{"formula": "Pd3Hg", "sg": "I4/mmm", "xc": "linear response in r²SCAN", "e-ph coupling parameter λ from the r²SCAN meta-GGA": 0.16}